{"compound": "BaAgZn₂ intermetallic", "space_group": "R3m", "system": "neutral Zn-on-Ag antisite, 32-atom cell, from the pure elements", "method": "SevenNet-l3i5 (machine-learned potential)", "E_f [eV]": 0.0}
{"compound": "NbVAu", "space_group": "Cmmm", "method": "HSE", "compression modulus [GPa]": 192}